At the HSE06 on r²SCAN geometries level, a-InZnO (In:Zn = 1:3) (defect-free) (remark: such values missed their lab check, which had only other elements; a learned potential made the glass) shows a per-sample mean magnitude of the ¹¹⁵In nuclear quadrupole coupling constant C_Q, averaged across 7 quenched samples of 199 MHz, a mean absolute ¹¹⁵In quadrupolar coupling constant C_Q (minimum of 7 quenched samples) of 189 MHz, an upper end of the range of mean ¹¹⁵In C_Q magnitudes across 7 quenched samples of 210 MHz and a 1σ spread of the average magnitude of the ¹¹⁵In nuclear quadrupole coupling constant (C_Q) over 7 quenched structures of 8 MHz.